According to PBEsol, BaAu6Ge in #166 has a bulk modulus of 95 GPa. According to PET-OMAD-S (machine-learned potential), Ag3Cu in #129 has a bulk modulus of 122 GPa.